Relaxed structures from a DFT study of an adlayer of NO on Al/Cu-terminated θ-CuAl2(101)

They can include metastable forms and reference structures, such as a clean host or a free molecule. Learned potentials proposed many of the starting structures, and made any amorphous part.

A slab (Al48Cu24N12O12), relaxed in rev-vdW-DF2 with the first 30 atoms held:
96
Lattice="12.0884 0 0 -3.0221 11.6434 0 0 0 22.5" pbc="T T F"
Al 3.979 2.763 6
Al 10.023 2.763 6
Al 0.957 6.644 6
Al 7.001 6.644 6
Al -2.065 10.525 6
Al 3.979 10.525 6
Cu 0 1.254 6.348
Cu 6.044 1.254 6.348
Cu 3.022 5.135 6.348
Cu 9.066 5.135 6.348
Cu 0 9.016 6.348
Cu 6.044 9.016 6.348
Al 0.957 3.626 6.696
Al 7.001 3.626 6.696
Al 3.979 7.507 6.696
Al 10.023 7.507 6.696
Al 0.957 11.388 6.696
Al 7.001 11.388 6.696
Al 2.065 1.235 7.896
Al 8.11 1.235 7.896
Al -0.957 5.116 7.896
Al 5.088 5.116 7.896
Al 2.065 8.997 7.896
Al 8.11 8.997 7.896
Cu 3.022 3.607 8.244
Cu 9.066 3.607 8.244
Cu 0 7.488 8.244
Cu 6.044 7.488 8.244
Cu 3.022 11.369 8.244
Cu 9.066 11.369 8.244
Al 2.023 5.944 8.546
Al 5.054 2.075 8.616
Al 11.072 2.053 8.591
Al 8.022 5.929 8.577
Al -0.944 9.886 8.582
Al 5.097 9.887 8.583
Al 3.932 7.466 9.698
Al 10.004 7.453 9.707
Al 0.915 3.554 9.805
Al 6.929 3.593 9.871
Al 0.952 11.346 9.903
Al 7.033 11.344 9.896
Cu -0.03 5.913 10.11
Cu 3 9.837 10.135
Cu 2.957 2.067 10.185
Cu 8.945 2.055 10.166
Cu 5.901 5.932 10.164
Cu 9.107 9.845 10.179
Al 9.94 4.477 10.385
Al 0.907 8.246 10.417
Al 7.029 8.328 10.35
Al 1.053 0.458 10.513
Al 7.041 0.46 10.455
Al 3.901 4.461 10.464
Al 10.96 2.072 11.667
Al 4.934 2.164 11.737
Al 7.76 6.038 11.739
Cu 2.89 8.128 11.812
Cu 8.98 8.071 11.844
Cu -0.273 4.271 11.915
Al 4.919 10.02 11.92
Al 1.683 6.07 12.007
N 6.204 8.688 12.032
Al -1.114 9.964 12.014
Cu 9.079 0.569 12.146
N 9.11 4.821 12.113
Cu 3.027 0.607 12.187
N 6.185 0.802 12.179
N 0.202 0.854 12.237
Cu 5.919 4.421 12.193
N 3.11 4.849 12.173
N 0.134 8.595 12.156
Al 8.154 3.043 12.487
Al 5.032 7.117 12.588
Al 1.897 3.331 12.753
Al 8.395 10.649 12.84
Al 2.314 10.667 12.824
O 10.23 5.367 12.916
O 1.278 9.121 12.943
O 7.28 9.153 12.918
O 7.296 1.406 13.008
O 4.237 5.421 13.011
Al -0.911 7.009 13.014
O 1.307 1.573 13.065
O 3.878 9.774 13.427
O 0.663 6.022 13.526
N 3.776 8.2 13.509
O -2.167 9.743 13.519
N 0.608 4.438 13.614
N 9.781 8.156 13.566
N 3.995 0.038 13.777
N 10.043 0.014 13.752
N 7.028 3.939 13.773
O 3.59 0.185 14.911
O 9.638 0.208 14.876
O 6.679 4.092 14.914

A slab (Al48Cu24N13O13), relaxed in rev-vdW-DF2 with the first 30 atoms held:
98
Lattice="12.0884 0 0 -3.0221 11.6434 0 0 0 22.5" pbc="T T F"
Al 3.979 2.763 6
Al 10.023 2.763 6
Al 0.957 6.644 6
Al 7.001 6.644 6
Al -2.065 10.525 6
Al 3.979 10.525 6
Cu 0 1.254 6.348
Cu 6.044 1.254 6.348
Cu 3.022 5.135 6.348
Cu 9.066 5.135 6.348
Cu 0 9.016 6.348
Cu 6.044 9.016 6.348
Al 0.957 3.626 6.696
Al 7.001 3.626 6.696
Al 3.979 7.507 6.696
Al 10.023 7.507 6.696
Al 0.957 11.388 6.696
Al 7.001 11.388 6.696
Al 2.065 1.235 7.896
Al 8.11 1.235 7.896
Al -0.957 5.116 7.896
Al 5.088 5.116 7.896
Al 2.065 8.997 7.896
Al 8.11 8.997 7.896
Cu 3.022 3.607 8.244
Cu 9.066 3.607 8.244
Cu 0 7.488 8.244
Cu 6.044 7.488 8.244
Cu 3.022 11.369 8.244
Cu 9.066 11.369 8.244
Al 1.986 5.89 8.52
Al 5.075 9.935 8.537
Al 4.895 1.963 8.564
Al 11.05 2.066 8.574
Al -0.778 9.997 8.646
Al 7.947 5.896 8.78
Al 6.873 3.443 9.548
Al 3.965 7.374 9.591
Al 0.945 3.58 9.834
Al 10.055 7.476 9.911
Cu 2.959 9.663 10.036
Cu 9.191 9.74 10.023
Cu 5.798 5.807 10.145
Cu 0.059 5.891 10.144
Cu 8.894 2.072 10.159
Al 6.843 8.763 10.213
Al 1.1 11.501 10.194
Al 0.921 0.758 10.428
Cu 3.001 2.18 10.352
Al 9.945 4.555 10.372
Al 7.351 11.55 10.357
Al 7.237 0.215 10.469
N 8.82 6.143 10.51
Al 0.891 8.177 10.547
Al 3.85 4.469 10.774
N 2.636 11.457 11.458
N 11.573 0.748 11.656
Cu 6.139 3.924 11.746
Cu 3.071 8.011 11.72
Al -1.238 10.218 11.782
Al 10.652 2.38 11.855
Cu -0.187 4.44 12.058
N 6.646 8.556 12.07
N -0.093 8.759 12.101
Cu 8.8 0.535 12.24
Cu 2.825 0.699 12.316
Al 8.222 6.284 12.331
Al 5.17 1.422 12.423
Al 1.571 6.152 12.409
N 3.276 5.217 12.516
O 6.551 7.137 12.512
Cu 8.32 9.332 12.593
Al 5.493 9.909 12.688
Al 1.703 3.047 12.773
Al 4.948 6.245 12.936
O 1.026 9.06 13.046
Al 2.315 10.278 12.956
N 7.531 4.729 13.148
O 9.46 7.232 13.064
O 6.552 2.129 13.172
N 3.91 9.207 13.291
N 9.649 1.922 13.386
Al 8.062 2.934 13.405
O 3.02 4.053 13.425
N -2.331 10.324 13.358
Al -0.02 0.496 13.488
O 3.88 7.688 13.523
Al -1.117 7.941 13.54
O 1.406 1.556 13.618
O 6.067 4.912 13.586
N 4.33 0.161 13.739
N -0.989 4.579 13.738
N 0.418 6.709 13.943
O 10.605 1.272 14.314
O -1.653 9.492 14.356
O 4.002 0.329 14.937
O -0.853 4.448 14.895
O 0.674 6.312 15.098

A slab (Al48Cu24N13O13), relaxed in rev-vdW-DF2 with the first 30 atoms held:
98
Lattice="12.0884 0 0 -3.0221 11.6434 0 0 0 22.5" pbc="T T F"
Al 3.979 2.763 6
Al 10.023 2.763 6
Al 0.957 6.644 6
Al 7.001 6.644 6
Al -2.065 10.525 6
Al 3.979 10.525 6
Cu 0 1.254 6.348
Cu 6.044 1.254 6.348
Cu 3.022 5.135 6.348
Cu 9.066 5.135 6.348
Cu 0 9.016 6.348
Cu 6.044 9.016 6.348
Al 0.957 3.626 6.696
Al 7.001 3.626 6.696
Al 3.979 7.507 6.696
Al 10.023 7.507 6.696
Al 0.957 11.388 6.696
Al 7.001 11.388 6.696
Al 2.065 1.235 7.896
Al 8.11 1.235 7.896
Al -0.957 5.116 7.896
Al 5.088 5.116 7.896
Al 2.065 8.997 7.896
Al 8.11 8.997 7.896
Cu 3.022 3.607 8.244
Cu 9.066 3.607 8.244
Cu 0 7.488 8.244
Cu 6.044 7.488 8.244
Cu 3.022 11.369 8.244
Cu 9.066 11.369 8.244
Al 4.97 2.046 8.552
Al 11.141 2.09 8.591
Al 1.988 5.918 8.579
Al 8.104 5.972 8.562
Al 5.105 9.838 8.579
Al -0.889 9.879 8.588
Al 6.968 3.493 9.636
Al 4.002 7.359 9.705
Al 0.933 3.607 9.856
Al 9.97 7.455 9.865
Al 7.071 11.325 9.876
Cu 2.979 9.638 10.002
Cu 6.071 5.856 10.109
Cu 9.138 9.812 10.078
Cu 9.056 2.079 10.164
Cu -0.09 5.888 10.187
Cu 3.028 2.181 10.278
Al 4.537 0.049 10.358
Al 7.413 0.185 10.358
Al 6.931 8.282 10.358
Al 1.135 0.502 10.492
Al 0.931 8.209 10.464
Al 3.877 4.623 10.558
Al 9.796 4.595 10.57
Al 11.119 2.21 11.509
N 6.07 0.002 11.624
Cu 5.912 3.925 11.752
Cu 3.054 8.171 11.849
Al -1.091 10.083 11.889
Al 1.657 6.112 12.039
Cu 8.67 8.463 12.033
N 0.018 8.613 12.107
Cu 9.11 0.743 12.165
Al 7.368 6.138 12.245
N 6.545 8.613 12.175
Cu 3.15 0.592 12.256
N 0.236 0.879 12.268
Cu -0.179 4.405 12.279
N 8.936 4.993 12.26
Al 1.915 2.987 12.405
N 3.334 5.253 12.394
Al 6.011 1.581 12.711
O 10.105 5.594 13.03
Al -1.101 7.234 13.024
O 6.144 7.356 12.952
O 1.097 9.093 13.025
Al 2.285 10.455 12.965
O 1.336 1.445 13.181
Al 5.604 9.837 13.175
Al 7.943 3.645 13.265
O 2.96 4.108 13.297
N -2.318 9.805 13.272
O 7.654 1.936 13.387
Al 4.567 6.441 13.385
N 3.831 9.367 13.411
N 6.642 4.911 13.52
N 6.764 11.162 13.518
Al 8.617 11.239 13.514
N 0.585 6.398 13.635
N 4.653 0.524 13.726
O 3.587 7.926 13.824
O 9.777 8.435 13.806
N -0.411 3.939 14.222
O 5.518 5.235 14.318
O 10.448 0.206 14.688
O 1.087 6.194 14.769
O 4.148 0.72 14.883
O 0.29 4.082 15.138

A slab (Al48Cu24N13O13), relaxed in rev-vdW-DF2 with the first 30 atoms held:
98
Lattice="12.0884 0 0 -3.0221 11.6434 0 0 0 22.5" pbc="T T F"
Al 3.979 2.763 6
Al 10.023 2.763 6
Al 0.957 6.644 6
Al 7.001 6.644 6
Al -2.065 10.525 6
Al 3.979 10.525 6
Cu 0 1.254 6.348
Cu 6.044 1.254 6.348
Cu 3.022 5.135 6.348
Cu 9.066 5.135 6.348
Cu 0 9.016 6.348
Cu 6.044 9.016 6.348
Al 0.957 3.626 6.696
Al 7.001 3.626 6.696
Al 3.979 7.507 6.696
Al 10.023 7.507 6.696
Al 0.957 11.388 6.696
Al 7.001 11.388 6.696
Al 2.065 1.235 7.896
Al 8.11 1.235 7.896
Al -0.957 5.116 7.896
Al 5.088 5.116 7.896
Al 2.065 8.997 7.896
Al 8.11 8.997 7.896
Cu 3.022 3.607 8.244
Cu 9.066 3.607 8.244
Cu 0 7.488 8.244
Cu 6.044 7.488 8.244
Cu 3.022 11.369 8.244
Cu 9.066 11.369 8.244
Al 1.97 5.875 8.502
Al 4.917 1.964 8.579
Al 11.032 2.049 8.582
Al -0.78 10.008 8.647
Al 5.204 9.965 8.643
Al 8.004 5.918 8.802
Al 6.883 3.463 9.549
Al 3.936 7.365 9.533
Al 0.927 3.576 9.836
Al -1.947 7.506 9.893
Cu 3.021 9.679 10.017
Cu 9.159 9.707 9.982
Cu 5.841 5.845 10.116
Cu 8.872 2.032 10.151
Cu 0.098 5.917 10.152
Cu 2.983 2.193 10.306
Al 6.964 8.405 10.319
Al 1.165 11.537 10.28
Al 0.878 0.757 10.395
Al 9.966 4.573 10.39
Al 7.344 11.418 10.418
Al 7.174 0.282 10.54
N 8.904 6.211 10.534
Al 0.918 8.233 10.582
Al 3.888 4.476 10.677
N 2.63 11.488 11.6
N 11.55 0.774 11.652
Cu 6.178 4.068 11.72
Cu 3.095 8.04 11.689
Al -1.337 10.217 11.749
Al 10.602 2.379 11.834
N 6.128 7.763 11.95
Cu -0.13 4.4 12.025
N -0.097 8.859 12.084
Cu 2.736 0.744 12.214
Cu 8.871 0.325 12.321
Cu 8.262 9.592 12.253
N 3.335 5.235 12.401
Al 1.634 6.17 12.355
Al 8.529 6.401 12.442
Al 5.508 9.59 12.453
Al 5.106 1.345 12.715
Al 1.844 3.046 12.709
Al 4.969 6.372 12.787
O 7.415 7.8 12.812
O 6.447 2.401 13.014
Al 2.396 10.213 13.048
N 7.603 4.877 13.062
O 10 6.862 13.161
O 0.765 9.508 13.166
N 9.56 1.9 13.341
Al 8.039 3.038 13.306
N 3.92 9.099 13.278
O 3.099 4.115 13.378
N -2.354 10.37 13.364
Al -0.015 0.56 13.483
O 6.186 5.214 13.522
O 1.425 1.606 13.608
O 3.831 7.64 13.58
Al -0.924 8.034 13.602
N -0.419 4.535 13.821
N 0.704 6.907 13.968
N 5.025 0.091 14.208
O 10.611 1.401 14.273
O -1.819 9.473 14.348
O -0.197 4.365 14.957
O 1.111 6.593 15.097
O 4.834 0.204 15.42

A slab (Al48Cu24N18O18), relaxed in rev-vdW-DF2 with the first 30 atoms held:
108
Lattice="12.0884 0 0 -3.0221 11.6434 0 0 0 22.5" pbc="T T F"
Al 3.979 2.763 6
Al 10.023 2.763 6
Al 0.957 6.644 6
Al 7.001 6.644 6
Al -2.065 10.525 6
Al 3.979 10.525 6
Cu 0 1.254 6.348
Cu 6.044 1.254 6.348
Cu 3.022 5.135 6.348
Cu 9.066 5.135 6.348
Cu 0 9.016 6.348
Cu 6.044 9.016 6.348
Al 0.957 3.626 6.696
Al 7.001 3.626 6.696
Al 3.979 7.507 6.696
Al 10.023 7.507 6.696
Al 0.957 11.388 6.696
Al 7.001 11.388 6.696
Al 2.065 1.235 7.896
Al 8.11 1.235 7.896
Al -0.957 5.116 7.896
Al 5.088 5.116 7.896
Al 2.065 8.997 7.896
Al 8.11 8.997 7.896
Cu 3.022 3.607 8.244
Cu 9.066 3.607 8.244
Cu 0 7.488 8.244
Cu 6.044 7.488 8.244
Cu 3.022 11.369 8.244
Cu 9.066 11.369 8.244
Al 5.068 2.092 8.427
Al 11.11 2.092 8.428
Al 2.046 5.973 8.427
Al 8.088 5.972 8.428
Al -0.977 9.854 8.427
Al 5.066 9.853 8.427
Al 0.944 3.58 9.628
Al 6.987 3.582 9.628
Al 3.965 7.461 9.629
Al 10.01 7.463 9.626
Al 0.944 11.344 9.627
Al 6.987 11.345 9.627
Cu 3.241 2.017 10.088
Cu 9.281 2.016 10.088
Cu 0.219 5.897 10.087
Cu 6.259 5.896 10.088
Cu 3.24 9.778 10.088
Cu 9.283 9.779 10.088
Al 0.819 0.586 10.703
Al 6.866 0.583 10.703
Al 3.843 4.464 10.704
Al 9.886 4.467 10.701
Al 0.82 8.347 10.701
Al 6.865 8.346 10.702
N 0.705 2.463 11.118
N 6.754 2.461 11.116
N 3.732 6.342 11.118
N 9.771 6.345 11.115
N 0.706 10.225 11.115
N 6.753 10.224 11.114
Cu 2.967 0.503 11.964
Cu 9.015 0.505 11.968
Cu -0.054 4.384 11.963
Cu 5.992 4.386 11.969
Cu 2.967 8.266 11.966
Cu 9.014 8.266 11.964
O 5.753 0.376 12.195
O 11.797 0.376 12.197
O 2.731 4.257 12.197
O 8.776 4.257 12.195
O -0.29 8.137 12.194
O 5.753 8.139 12.195
Al 5.122 2.064 12.317
Al 11.17 2.064 12.327
Al 2.101 5.945 12.322
Al 8.147 5.946 12.322
Al -0.921 9.825 12.321
Al 5.122 9.827 12.316
Al 1.928 2.727 12.597
Al 7.971 2.728 12.599
Al -1.094 6.606 12.594
Al 4.949 6.611 12.6
Al 1.927 10.49 12.596
Al 7.972 10.488 12.597
N 3.438 1.896 13.502
N 9.482 1.901 13.504
N 0.416 5.779 13.503
N 6.462 5.783 13.502
N 3.439 9.662 13.501
N 9.483 9.661 13.504
N 0.279 2.973 13.622
N 6.316 2.976 13.617
N 3.296 6.857 13.62
N 9.345 6.854 13.618
N 0.276 10.735 13.619
N 6.318 10.736 13.616
O 3.554 1.59 14.712
O 9.601 1.592 14.713
O 0.532 5.473 14.713
O 6.583 5.475 14.712
O 3.557 9.357 14.711
O 9.601 9.354 14.713
O 0.151 3.312 14.815
O 6.183 3.313 14.81
O 3.163 7.195 14.812
O 9.217 7.19 14.812
O 0.146 11.072 14.811
O 6.185 11.072 14.809
